Computed values

Calculations on Cs2InAlBr4Cl2 (I4/mmm, #139) with GGA-PBEsol (remark: doubtful: the cell and its end members may not have kept one structure) yield an excess enthalpy over a mechanical mixture of Fm-3m Cs2InAlBr6 and Fm-3m Cs2InAlCl6 of 1.656 meV per atom.